Calculated properties

r²SCAN run on Ge3AsO4F3 in R3, no. 146 finished: computed direct band gap = 4.503 eV
SevenNet-l3i5 (machine-learned potential) run on MgNb2O6 in P-31m finished: compression modulus = 115 GPa
r²SCAN+D3(BJ) run on Lu2S3 in Pnma, no. 62 finished: volume per atom = 20.1 Å³/atom
PBEsol+DMFT run on Cr3Se4 in P-1 finished: largest screened d-shell local moment in the paramagnetic phase = 3.350 μ_B, largest equal-time local magnetic moment of any d shell = 3.583 μ_B
GW (G0W0 from HSE06) run on Y4C3 in I-43d, no. 220 finished: computed energy band gap = 1.10 eV
SCAN run on Pd6Te in R-3m, no. 166 (remark: doubtful: it includes the strain energy of another functional's geometry) finished: formation energy = -0.17 eV/atom
GGA-PBEsol run on La5P4Sb in C2/m, no. 12, -1% biaxial strain in the (001) plane finished: lattice parameter a = 14.11 Å, b-axis lattice constant = 4.233 Å, unit-cell parameter c = 10.63 Å, D_calc = 5.658 g/cm^3, average nearest-neighbor distance ⟨dNN⟩ = 2.970 Å, shortest center-to-vertex distance in the Sb coordination polyhedron = 3.140 Å
MACE-MPA-0 (machine-learned potential) run on Sr2Pt4Si3 in I-4m2, no. 119, -3% biaxial strain in the (100) plane, other dimensions held finished: E_strained − E_unstrained = 29.96 meV/atom, average in-plane normal stress (+ tensile, − compressive) = -8.778 GPa